Calculated properties

r²SCAN predicts that Fe on the vanadium site (Fe_V) in Pd₂Pt₉V (P4/mmm) (1 in 4) (remark: doubtful: the cells may be in different spin or electronic states, so their differences needn't come from the stated change) has a mean distance between the dopant and its 12 nearest neighbours of 2.741 Å and a volumetric strain based on volume per atom of 0.171 %.